| Crystal | Space group | System | Theory | Remark | Result |
|---|---|---|---|---|---|
| NbRuPt2 | P4/mmm | - | HSE06 | without LO-TO splitting | highest Γ-point phonon frequency 215 cm-1 |
| Zr3NbCN3 | Amm2 | - | LDA | - | average DOS within approximately ±0.2 eV of the Fermi level 0.329 states/eV per atom |
| HfSnS4 | P3m1 | +1.5% [1-100] uniaxial strain | rVV10 | - | strain energy per atom 1.878 meV per atom; tension-positive uniaxial stress 1.700 GPa |
| KAuS2 | P4/mbm | - | PET-OMat-S (machine-learned potential) | - | cell volume per atom 26.0 Å³/atom |